Q: What does DFT-r2SCAN give for Mn2Ni3IrGa2 (space group P-4m2)?
A: The universal anisotropy index (5G_V/G_R + K_V/K_R − 6) is 5.5.

Task: estimate the DFT-r2SCAN result for the 197Au Mössbauer spectrum of orthorhombic Pt₂AuIn (space group Pmmm, orthorhombic).
Answer: quadrupolar splitting for Au 0.94 mm/s, electric field gradient V_zz at Au 8.31 ×10²¹ V/m² and EFG asymmetry (Au) 0.62

Task: estimate the r2SCAN+U result for triclinic BiCu₂F₆ (space group P1̄, triclinic).
Answer: depth of the opposite-spin VBM below the overall VBM 0.30 eV and fully spin-polarised energy range at the bottom of the conduction band 2.18 eV

Task: estimate the DFT-r2SCAN result for orthorhombic CuCoIrS₄ (space group Imma, orthorhombic).
Answer: electric field gradient V_zz at Ir -12.7 ×10²¹ V/m², EFG asymmetry (Ir) 0.30, Ir quadrupolar coupling magnitude 250 MHz and highest nuclear quadrupole resonance frequency of iridium 127 MHz

Q: What does HSE06 + spin-orbit coupling give for monoclinic Ba₂Mg₂Sb₃ (space group C2/m, monoclinic)?
A: The undoped Seebeck coefficient at 300 K in the density-of-states scattering model is -7 μV K⁻¹.

Task: estimate the HSE06 + spin-orbit coupling result for hole-type charge carriers in monoclinic CaSO₄·2H₂O (space group C2/c, monoclinic) (remark: The holes are so heavy that they may hop rather than move in bands, which the calculation assumes).
Answer: maximum PF/τ at 300 K 9.4 ×10¹⁰ W/(m K² s), maximum PF/τ at 600 K 10 ×10¹⁰ W/(m K² s) and maximum PF/τ at 900 K 10 ×10¹⁰ W/(m K² s)

Task: estimate the r2SCAN + spin-orbit coupling result for triclinic MgMnV₄O₁₂ (space group P1, triclinic).
Answer: μ_orb of Mn (spins ∥ [1 0.09 −0.84]) -0.020 Bohr magnetons and μ_orb of Mn (spins ∥ [1 −0.61 0.41]) -0.006 Bohr magnetons

Q: What does r2SCAN + spin-orbit coupling give for orthorhombic Y₂CoRhZn (space group Imm2, orthorhombic)?
A: The μ_orb of Y (spins ∥ [0.06 0 1]) is -0.002 Bohr magnetons, the μ_orb of Co (spins ∥ [0.06 0 1]) is 0.073 Bohr magnetons, the μ_orb of Rh (spins ∥ [0.06 0 1]) is 0.012 Bohr magnetons, the μ_orb of Y (spins ∥ [1 0 −0.03]) is -0.004 Bohr magnetons, the μ_orb of Co (spins ∥ [1 0 −0.03]) is 0.061 Bohr magnetons and the μ_orb of Rh (spins ∥ [1 0 −0.03]) is 0.007 Bohr magnetons.

Q: What does DFT-r2SCAN give for cubic Cu₇Si (space group Fm3̄m, cubic)?
A: The energy of the lowest plasmon mode is 13.92 eV.

Task: estimate the DFT-r2SCAN result for monoclinic Ba₃Pt₂Ag₄ (space group C2/m, monoclinic).
Answer: electric field gradient V_zz at Pt 19.0 ×10²¹ V/m² and EFG asymmetry (Pt) 0.13

Task: estimate the r2SCAN + spin-orbit coupling result for Hf2Co2In (space group Immm).
Answer: m_orb(Hf) for M ∥ b -0.019 Bohr magnetons, Hf orbital magnetic moment (spin quantization axis along c) -0.017 Bohr magnetons, Co orbital magnetic moment (spin quantization axis along c) 0.069 Bohr magnetons and In orbital magnetic moment (spin quantization axis along c) 0.003 Bohr magnetons

Task: estimate the r2SCAN + spin-orbit coupling result for orthorhombic Sc₃Mg₂Co (space group Cmmm, orthorhombic).
Answer: orbital magnetic moment of cobalt with spins along the a axis 0.038 Bohr magnetons

Q: What does DFT-r2SCAN give for Y3Mg3Pt2Ag (space group P-62m)?
A: The electric field gradient V_zz at Pt is 21.0 ×10²¹ V/m² and the EFG asymmetry (Pt) is 0.00.

Q: What does DFT-r2SCAN give for Al2IrO6 (space group P42/mnm)?
A: The Ir quadrupolar coupling magnitude is 795 MHz and the highest nuclear quadrupole resonance frequency of iridium is 435 MHz.

Q: What does r2SCAN with HSE06 band edges give for a N-on-O antisite defect in baddeleyite-type NbON (space group P2₁/c, monoclinic) (in equilibrium with the phases into which the crystal would decompose)?
A: The defect formation energy at the valence band maximum (q = 0) is 2.40 eV and the defect formation energy at the valence band maximum (q = -1) is 3.23 eV.

Task: estimate the r2SCAN+rVV10 result for orthorhombic Ba₂Sb₂As (space group Immm, orthorhombic).
Answer: visible transmittance T_vis at a film thickness of 10 nm 30 %

Q: What does DFT-r2SCAN give for orthorhombic AgZn₆In (space group Pmm2, orthorhombic)?
A: The elastic modulus c55 is 13.3 GPa.

Task: estimate the r2SCAN + spin-orbit coupling result for monoclinic Sc₂Cr₂O₇ (space group C2/m, monoclinic).
Answer: μ_orb of Cr (spins ∥ [−0.17 1 −0.45]) -0.029 Bohr magnetons and μ_orb of Cr (spins ∥ [0.53 0.16 1]) -0.027 Bohr magnetons

Task: estimate the HSE06 + spin-orbit coupling result for electrons as charge carriers in monoclinic AgSc(SO₄)₂ (space group C2/m, monoclinic).
Answer: S at carrier concentration 1e+18 cm⁻³ and T = 600 K -746 μV K⁻¹, S at carrier concentration 1e+19 cm⁻³ and T = 600 K -548 μV K⁻¹, S at carrier concentration 1e+20 cm⁻³ and T = 600 K -351 μV K⁻¹ and S at carrier concentration 1e+21 cm⁻³ and T = 600 K -162 μV K⁻¹

Q: What does DFT-r2SCAN give for hexagonal Ca₂PtGe₃ (space group P6/mmm, hexagonal)?
A: The electric field gradient V_zz at Pt is 39.1 ×10²¹ V/m², the EFG asymmetry (Pt) is 0.00 and the EFG asymmetry (Ge) is 0.61.

Q: What does r2SCAN + spin-orbit coupling give for monoclinic MnC₆O₂N₆H₈ (space group C2/m, monoclinic)?
A: The magnetocrystalline anisotropy constant is 0.011 MJ/m³ and the magnetic anisotropy energy (MAE) is 0.017 meV per magnetic atom.

Task: estimate the r2SCAN+rVV10 result for monoclinic WO(P₂O₇) (space group C2/m, monoclinic).
Answer: rms atomic displacement of tungsten per Cartesian direction at 298 K 0.066 Å, rms atomic displacement of phosphorus per Cartesian direction at 298 K 0.072 Å and rms atomic displacement of oxygen per Cartesian direction at 298 K 0.101 Å

Q: What does DFT-r2SCAN give for amorphous Co–Nb (89 at.% Co and 11 at.% Nb) (remark: a learned potential made the glass; the density missed its lab check)?
A: The mean coordination by solid-angle shells is 12.600 and the mean bond length by solid-angle shells is 2.565 Å.

Task: estimate the DFT-r2SCAN result for Ca3La4Co2 (space group C2/m).
Answer: cohesive energy 3.44 eV/atom, electronic density of states at the Fermi level N(E_F) 0.75 per eV per atom, bare Sommerfeld coefficient 16.02 mJ/(mol K²) and density 4.10 g/cm3

Q: What does DFT-r2SCAN give for monoclinic HfZr₂Ni₂Pd₂Sb₄ (space group Pm, monoclinic)?
A: The universal anisotropy index (5G_V/G_R + K_V/K_R − 6) is 0.43.

Q: What does r2SCAN+rVV10 with HSE06 band edges give for Bi₂Te₃/ZrNI bilayer?
A: The E_c(Bi₂Te₃) - E_c(ZrNI) is -0.891 eV.

Q: What does DFT-r2SCAN give for Lu₃Si₅ on GaN(0001̄)?
A: The interfacial energy is 0.21 J m-2.

Task: estimate the DFT-r2SCAN result for the 197Au Mössbauer spectrum of orthorhombic ZrAuZnGa (space group Pmmm, orthorhombic).
Answer: quadrupolar splitting for Au 1.40 mm/s, electric field gradient V_zz at Au 12.8 ×10²¹ V/m² and EFG asymmetry (Au) 0.44

Task: estimate the DFT-HSE06 result for the Te vacancy in rhombohedral Sn₃TeSe₈ (space group R3̄m, rhombohedral) (remark: further charges may be stable).
Answer: trap level E_t − E_v (+2/0) 0.25 eV and trap depth E_c − E_t (+2/0) 0.06 eV

Q: What does r2SCAN+rVV10 give for the 197Au Mössbauer spectrum of triclinic C₁₁H₉AuCl₃N (space group P1̄, triclinic)?
A: The quadrupolar splitting for Au is 0.94 mm/s, the electric field gradient V_zz at Au is 8.41 ×10²¹ V/m² and the EFG asymmetry (Au) is 0.55.

Task: estimate the DFT-r2SCAN result for CsHgAlF6 (space group Imma).
Answer: Hg quadrupolar coupling magnitude 163 MHz and highest nuclear quadrupole resonance frequency of mercury 89.8 MHz

Q: What does DFT-r2SCAN give for the 197Au Mössbauer spectrum of tetragonal Pd₇AuGe₂ (space group I4/mmm, tetragonal)?
A: The quadrupolar splitting for Au is 0.19 mm/s, the electric field gradient V_zz at Au is 1.74 ×10²¹ V/m² and the EFG asymmetry (Au) is 0.00.